1. HgZnTe₂ [C222], Teᵢ⁰ center, simulation box of 24 atoms: DFT (r2SCAN) (remark: doubtful: the cell may not be fully relaxed) calculated occupied-unoccupied gap 0.000 eV
2. Ta₂V₂CN₃ [P3m1], (112̄0) surface, 4.7 Å thick: DFT (r2SCAN) mean distance to the closest neighbouring atom 1.932 Å, z_max − z_min of the slab's atomic positions 3.331 Å, minimum distance between any two atoms 1.839 Å